First-principles data

triclinic Ga₄Al₂AsP₅ [P1] by r²SCAN → ρ_calc 3.760 g cm⁻³, mean nearest-neighbor separation 2.368 Å, unit-cell edge length a 6.705 Å, cell parameter along the b axis 6.706 Å, unit-cell parameter c 7.463 Å, average distance between P and its 4 nearest neighbours 2.368 Å